| Compound | Symmetry | Functional | Bulk modulus [GPa] |
|---|---|---|---|
| C26H32Cl2N4NiO2 | P-1, triclinic | r²SCAN+rVV10 | 16 |
| Sc2SbSe | R-3m, rhombohedral | DFT-r2SCAN | 76 |
| ordered Hf0.6Zr0.4 | Cmcm, orthorhombic | DFT-r2SCAN | 104 |
| ZrHf3BN3 | Pm-3m, cubic | DFT-r2SCAN | 246 |
| SrGa2Sb2O7 | R32 | DFT-r2SCAN | 58 |
| La2Se2S | Cmc2_1, orthorhombic | r²SCAN+rVV10 | 61 |
| CuGaTeSe | Cc | r²SCAN+rVV10 | 65 |
| ordered Mg0.5Cd0.5Te | Pmn2_1, orthorhombic | r²SCAN+rVV10 | 40 |
| PtMn2S6 | C2/m, monoclinic | r²SCAN+rVV10 | 40 |
| η-Ni2Nb3Si | - | DFT-r2SCAN | 199 |
| GaPtPd6 | P4/mmm, tetragonal | DFT-r2SCAN | 192 |
| Zn3Ni12Cr | P4/mmm, tetragonal | DFT-r2SCAN | 193 |
| TiTe3 | P2_1/m, monoclinic | r²SCAN+rVV10 | 35 |
| Y2Cu7Al | P-4m2 | DFT-r2SCAN | 107 |
| Y2PdAl | P4/mmm | DFT-r2SCAN | 77 |
| CaMoO6Se | P-1, triclinic | DFT-r2SCAN | 72 |
| Be2(BO3)(OH)·H2O | P1 | r²SCAN+rVV10 | 81 |
| ScZrRh6 | P4/mmm | DFT-r2SCAN | 217 |
| Pd3NiZr3As4 | Pm, monoclinic | DFT-r2SCAN | 135 |
| Bi2Ag3K2Cs | R-3m, rhombohedral | r²SCAN+rVV10 | 22 |
| FeLa6As2 | P-62m, hexagonal | r²SCAN+rVV10 | 49 |
| W3RbCl9 | P-3, trigonal | r²SCAN+U | 8 |
| Zn8LaCa3 | P3m1, trigonal | DFT-r2SCAN | 56 |
| ZrNiRuZn | Pmmm | DFT-r2SCAN | 177 |
| CaSr2Se3 | Immm, orthorhombic | r²SCAN+rVV10 | 49 |
| La4Pd3Ge | Pmm2 | DFT-r2SCAN | 68 |
| Ga3CrY3Ge2 | P-62m, hexagonal | DFT-r2SCAN | 83 |
| CdP2 | P2_1/c, monoclinic | DFT-r2SCAN | 60 |
| MgSO3·6H2O | R3 | r²SCAN+rVV10 | 36 |
| IrZrMg2 | F-43m, cubic | DFT-r2SCAN | 117 |
| VTiO4 | Pmn2_1, orthorhombic | r²SCAN+U | 174 |
| C11H11CdN3O8 | P-1, triclinic | r²SCAN+rVV10 | 20 |